crystal	symmetry	theory	magnetic moment per atom [μB per atom]
Pd6ZnBi	P4/mmm	r2SCAN meta-GGA	0.00